Computed values

Q: What does MACE-MPA-0 (machine-learned potential) give for CdZnIn4O8 (space group F-43m, No. 216) (uniaxial [001] strain of -0.75%)?
A: The energy difference ΔE with respect to the unstrained lattice is 0.234 meV per atom and the uniaxial stress (tension positive) is -0.718 GPa.